DFT results

Calculations on V_O in low-density a-InGaZnO4 (4.75 g/cm³) (site average) with HISS (remark: a learned potential made the glass; not checked against measurements) yield an Em,min for one vacancy hop, q = +2 of 0.72 eV.